hexagonal NaNbTe2 (space group P6_3/mmc, No. 194) by r²SCAN → shear modulus 32 GPa, Young's modulus 79 GPa
orthorhombic PtTiO4 (space group Cmmm, No. 65) by r2SCAN+U → shear modulus 95 GPa, Young's modulus 254 GPa
Ruddlesden–Popper Ba3Zr2O7 by r²SCAN → shear modulus 70 GPa, Young's modulus 179 GPa
monoclinic Ca3Ti4N7 (space group C2/m, No. 12) by r²SCAN → shear modulus 110 GPa, Young's modulus 262 GPa
PaC (space group Fm-3m) by r2SCAN+rVV10 → shear modulus 86 GPa, Young's modulus 223 GPa
hexagonal Mg2PbN (space group P6_3/mmc, No. 194) by r²SCAN → shear modulus 25 GPa, Young's modulus 67 GPa
CaMg2Rh (space group Pnma) by r²SCAN → shear modulus 25 GPa, Young's modulus 65 GPa
tetragonal Ta2ReAu3 (space group P4/nmm, No. 129) by r²SCAN → shear modulus 68 GPa, Young's modulus 186 GPa